Simulation summary

At the r²SCAN+rVV10 level, atomic H adsorbed on amorphous SiO2 with 4.1 F per nm² (0.69 adsorbates per nm²) (remark: distant slab atoms move, so it may depend on the cell's size; one small patch, and a learned potential made the glass; the surface is metastable, as it has a lower form; a bond of the surface opens) shows a Q_Bader(adsorbate), net of 0.64 e, a vacuum energy level shift on adsorption of -0.16 eV and an absolute Hirshfeld spin moment of the adsorbate of 0.00 μB.
According to r²SCAN+rVV10, SiCl4 on clean AlN(10-10) (non-dissociative adsorption, θ = 1.08 nm⁻²) (remark: at best metastable, as a reacted form is lower in r2SCAN+rVV10) has a Q_Bader(adsorbate), net of -0.06 e and a vacuum energy level shift on adsorption of -0.90 eV.
According to rev-vdW-DF2, Ti(HF)NF adsorbed on N/Ti-terminated TiN(100) (remark: some starts fell apart, so it may be short-lived) has an adsorbate net charge from Bader charge analysis of -0.55 e, an adsorption-induced work function change at a coverage of one adsorbate per 1.07 nm² of 0.76 eV and a highest harmonic vibrational frequency of the adsorbate of 2586 cm⁻¹.
At the rev-vdW-DF2 level, Al(EtCp)Cl adsorbed on Al/Ir-terminated IrAl(110) shows an adsorbate net charge from Bader charge analysis of 0.28 e, an adsorption-induced work function change at a coverage of one adsorbate per 1.02 nm² of -0.51 eV and a highest harmonic vibrational frequency of the adsorbate of 3066 cm⁻¹.
According to rev-vdW-DF2, C2H5 adsorbed on Al-terminated θ-CuAl2(001) precovered with 4.1 C2H5 per nm² (1.46 nm² cell) (remark: the surface itself rearranges) has an adsorbate net charge from Bader charge analysis of -0.70 e, an adsorbate-induced work function change of -0.05 eV and a highest harmonic vibrational frequency of the adsorbate of 2989 cm⁻¹.
At the r²SCAN+rVV10 level, GaMe3 adsorbed on fluorinated anatase TiO2(101), with 5.2 terminal F and 5.2 bridging F per nm² (non-dissociative adsorption, θ = 0.86 nm⁻²) (remark: the gap nearly closes, so it's sensitive to the cell and method) shows a Q_Bader(adsorbate), net of 0.23 e and a vacuum energy level shift on adsorption of -0.37 eV.
According to r²SCAN+rVV10, Si2Cl6 adsorbed on Ru(0001), with a quarter layer of O in hcp hollows (2×2) (coverage 0.99 per nm², intact) (remark: at best metastable, as a reacted form is lower in r2SCAN+rVV10) has a Q_Bader(adsorbate), net of 0.07 e and a work function shift upon adsorption of 0.34 eV.
At the r²SCAN+rVV10 level, EtI adsorbed on Si(100)-(2×1), with one Cl on each dimer atom (non-dissociative adsorption, θ = 0.85 nm⁻²) shows a Q_Bader(adsorbate), net of 0.02 e and a vacuum energy level shift on adsorption of 0.16 eV.